First-principles data

compound, space group, system, theory, remark, result
orthorhombic Ca₆Cu₆BiSbP₄, #38, start: HSE06, GW (G0W0 from HSE06), -, calculated energy gap 0.51 eV
orthorhombic Ca₂₄Mg₇PtO₃₂, #69, -, PBE0, -, cell volume per atom 12.8 Å3/atom
orthorhombic Ba₂InSb₂F, #19, -, r2SCAN+rVV10, -, rigidity modulus 19 GPa; Young's modulus 49 GPa
rhombohedral Li₄ZnN₂, #166, -, HSE06, -, calculated energy gap 2.07 eV
cubic CoCuAl₂, #225, neutral Co monovacancy (V_Co), r2SCAN, -, total magnetic moment difference (cell with one vacancy minus perfect cell) 1.29 Bohr magnetons
monoclinic K₂WO₄, #12, -, HSE06, -, "calculated smallest direct band-gap energy E_g,dir 6.40 eV; calculated energy gap including spin-orbit interaction 6.20 eV"
monoclinic TaWB₂(211) slab, #12, -, r2SCAN, "on (211), next to Ta and W", dissociative adsorption barrier of gas-phase N₂ (r2SCAN) 0.62 eV
orthorhombic AgBi₃(141) slab, #44, -, r2SCAN+rVV10, -, surface energy 0.48 J/m^2
monoclinic Ag₁₁Be₂Al₁₁Te₂₄, #5, -, HSEsol, -, density 5.43 g/cm^3; decomposition energy ΔE_d (compound minus competing phases) 18 meV/atom
hexagonal In₂PbP₂, #194, -, r2SCAN+rVV10, -, cell volume per atom 25.6 Å3/atom
tetragonal SrCu₂Si₂, #139, -, r2SCAN, -, rigidity modulus 62 GPa; Young's modulus 152 GPa
monoclinic ScHf₂Ti₆N₁₁, #12, -, r2SCAN, -, cell volume per atom 11.1 Å3/atom